First-principles data

DFT-LDA run on C15 NbCr2 [No. 227], vanadium substitutional on Cr, substitution level 1/16 finished: DOS within ~0.4 eV of E_F = 1.105 states/eV per atom
optPBE-vdW run on tetragonal Pt2PdZn4 [No. 139] finished: DOS within ~0.4 eV of E_F = 0.285 states/eV per atom
r²SCAN run on γ-MoC [P-6m2], Li substituting for Mo, 1 in 18 finished: DOS within ~0.4 eV of E_F = 0.279 states/eV per atom
r²SCAN run on tetragonal UPS [No. 129] finished: DOS within ~0.4 eV of E_F = 0.895 states/eV per atom, spin polarization near E_F = 73.74 %, largest atomic spin magnetic moment = 2.206 μB [experiment: ordered moment 1.6 μB (ZrSiS type, for U)]
GGA-PBEsol run on Sc2AuAl3 [R-3m], neutral Au-on-Sc antisite, 24-atom cell finished: DOS within ~0.4 eV of E_F = 0.647 states/eV per atom
r2SCAN+D3(BJ) run on hexagonal ZrTaMo2S8 [No. 187], Se_{S} (site 1 of 4), substitution level 1/32 finished: DOS within ~0.4 eV of E_F = 0.272 states/eV per atom
GGA-PBEsol run on MAX-phase Ti2GaC, In_{Ti}, substitution level 1/16 finished: DOS within ~0.4 eV of E_F = 0.375 states/eV per atom
MS-PBEl run on orthorhombic TiRuSi [No. 62], Sb_{Si}, doped with 25% antimony finished: DOS within ~0.4 eV of E_F = 0.531 states/eV per atom
GGA-PBEsol run on orthorhombic Ti4GeN2 [No. 63], In_{Ge}, substitution level 1/6 finished: DOS within ~0.4 eV of E_F = 0.490 states/eV per atom
GGA-PBEsol run on orthorhombic Ba3RuO5 [No. 71] finished: DOS within ~0.4 eV of E_F = 0.394 states/eV per atom, spin polarization near E_F = -15.63 %, largest atomic spin magnetic moment = 0.511 μB
HSE run on hexagonal Ta4ZnGaC2 [No. 187], Cd_{Ga}, substitution level 1/4 finished: DOS within ~0.4 eV of E_F = 0.289 states/eV per atom
DFT-LDA run on tetragonal TiNbZn2 [No. 123], neutral C_{i}, 32-atom simulation cell finished: DOS within ~0.4 eV of E_F = 0.681 states/eV per atom